First-principles data

PBE0-D3(BJ)/SMD//B3LYP-D4 run on the aqueous reaction H3PO4 + GeCl3(OGeH3) → P(O)(OH)2(OGeCl3) + GeH3(OH), undissociated molecules at 1 mol/L in pure water, no explicit solvent (remark: checked against only a few measurements) finished: ΔG of reaction (25 °C) = 23.9 kJ/mol
harmonic transition-state theory on RPBE//rev-vdW-DF2 run on reaction Ti(N(CH3)2)2Cp(NH)* + H* → Ti(N(CH3)2)Cp(NH)* + HN(CH3)2* on N/Ti-terminated TiN(100) finished: base-10 logarithm of the per-site forward rate constant in s⁻¹ at 200 °C and unit coverages = 0.7, base-10 logarithm of the per-site forward rate constant in s⁻¹ at 300 °C and unit coverages = 2.8, base-10 logarithm of the per-site forward rate constant in s⁻¹ at 400 °C and unit coverages = 4.2, 300 °C reverse rate constant per site at unit coverages, log10(k/s⁻¹) = -10.9
transition-state theory on r2SCAN+rVV10 run on SiO2 with an amorphous structure, one NO molecule, single-cell bottleneck in a ring containing 8 silicon and 8 oxygen atoms, center-to-nearest-atom distance 2.04 Å in the pristine glass, closest approach 2.47 Å between N and O (remark: not checked against measurements; a learned potential made the glass; the search can miss sites where the gas takes an electron or reacts; uncertain by an order of magnitude or more; a real film may be far more permeable) finished: decimal logarithm of the permeability P (mol m⁻¹ s⁻¹ Pa⁻¹) of that simulation cell in the dilute-gas limit at 25 °C = -26.4, decimal logarithm of the permeability P (mol m⁻¹ s⁻¹ Pa⁻¹) of that simulation cell in the dilute-gas limit at 200 °C = -22.4, decimal logarithm of the permeability P (mol m⁻¹ s⁻¹ Pa⁻¹) of that simulation cell in the dilute-gas limit at 400 °C = -20.2, decimal logarithm of the permeability P (mol m⁻¹ s⁻¹ Pa⁻¹) of that simulation cell in the dilute-gas limit at 900 °C = -18.0
HSE06 on r2SCAN geometries run on glassy InGaZnO4, In atom (bonded to 5 O; 3.79 Å from the defect) at an O vacancy holding two H (charge 0; as one H on metal and a hydroxyl; the missing O was bonded to 3 In; nearest metals In at 2.0 Å, In at 2.1 Å, In at 2.3 Å, Zn at 3.0 Å and Zn at 3.2 Å) (remark: such values missed their lab check, which had only other elements; a learned potential made the glass; it may ionize in a larger cell; includes a lasting rearrangement of the glass) finished: ¹¹⁵In quadrupole coupling C_Q (eQV_zz/h) = 400 MHz
HSE06 on r2SCAN geometries run on glassy In2O3, O atom (bonded to 4 In; 3.05 Å from the defect) at interstitial H (charge -1; as H on metal; nearest metals In at 1.9 Å, In at 2.0 Å, In at 2.9 Å, In at 3.1 Å and In at 3.1 Å) (remark: such values missed their lab check; a learned potential made the glass; usually not the lowest form at this charge) finished: NQCC C_Q for ¹⁷O = 2.63 MHz
ωB97M-V//ωB97X-D3(BJ) run on the gas-phase ligand exchange Rh(CH2CHCH2)3 + BCl3 → Rh(CH2CHCH2)2Cl + BCl2CH2CHCH2 finished: Eckart transmission coefficient for the highest-energy transition state at 100 °C = 1, Eckart transmission coefficient for the highest-energy transition state at 200 °C = 1, Eckart transmission coefficient for the highest-energy transition state at 300 °C = 1, Eckart transmission coefficient for the highest-energy transition state at 400 °C = 1
binary-encounter-Bethe (BEB) theory on Hartree-Fock orbitals with an ωB97M-V threshold run on gaseous Y(OH), name: hydroxoyttrium (remark: not checked against measurements; Hartree-Fock's electronic state may differ from DFT's) finished: Maxwellian electron-impact ionization rate coefficient at T_e = 2 eV = 3.2e-15 m³/s, Maxwellian electron-impact ionization rate coefficient at T_e = 3 eV = 1.2e-14 m³/s, Maxwellian electron-impact ionization rate coefficient at T_e = 5 eV = 3.7e-14 m³/s, Maxwellian electron-impact ionization rate coefficient at T_e = 10 eV = 1e-13 m³/s
r2SCAN-D4//ωB97X-D3(BJ) run on gaseous RhCp(NMe3)⁻, doublet, anion of: (cyclopentadienyl)(trimethylamine)rhodium (remark: a ground state's spin is unsure; the ion is at best metastable) finished: electronic energy of the quartet relative to the doublet = 0.36 eV
transition-state theory on ωB97M-V//PBE0-D3(BJ) run on gas-phase reaction La(iPr-amd)3 + H2O → La(OH)(iPr-amd)2 + HiPr-amd, iPr-amd: N,N'-diisopropylacetamidinato (remark: not checked against measurements; the saddle lies below the separated products; the reactants first form a complex; the barrier from the reactants' complex may be much higher) finished: log10 of the rate per molecule in s⁻¹ at a co-reactant partial pressure of 100 Pa and 300 °C = 6.9, log10 of the rate per molecule in s⁻¹ at a co-reactant partial pressure of 100 Pa and 400 °C = 6.1
harmonic transition-state theory on r2SCAN+rVV10//rev-vdW-DF2 run on SiH2OH* → SiH2* + OH* on Ru(10-15) (remark: the same calculation in rev-vdW-DF2 missed its lab check on barriers; the barrier may be far too high, as the path may not begin at the reactant's lowest pose) finished: 300 °C reverse rate constant per site at unit coverages, log10(k/s⁻¹) = 2.5
harmonic transition-state theory on optB88-vdW//rev-vdW-DF2 run on dissociation of adsorbed Mo(CH2CHCHCH2) into Mo* and CH2CHCHCH2* on Mo(110) (remark: the same calculation in rev-vdW-DF2 missed its lab check on barriers) finished: log10 of the forward rate coefficient in s⁻¹ at 200 °C = 7.0, log10 of the forward rate coefficient in s⁻¹ at 300 °C = 8.1, log10 of the forward rate coefficient in s⁻¹ at 400 °C = 8.9, 300 °C reverse rate constant per site at unit coverages, log10(k/s⁻¹) = 7.9
r2SCAN-D4//ωB97X-D3(BJ) run on the gas-phase dissociative electron attachment e⁻ + SnF(NH2) → SnF⁻ + NH2 (remark: not checked against measurements) finished: thermodynamic threshold (T = 0 K) = 2.01 eV